Calculated properties

Calculations on ordered In0.5Ga0.5P0.5As0.5 (space group P-4m2) (-3.6% biaxial strain in the (110) plane) with DFT-PBE yield a lattice constant a of 4.125 Å, a lattice constant c of 11.32 Å, a density of 5.019 g/cm³, a mean distance to the nearest neighbour of 2.472 Å, a shortest distance from Ga to its first shell of neighbours of 2.417 Å and a longest distance from Ga to its first shell of neighbours of 2.463 Å.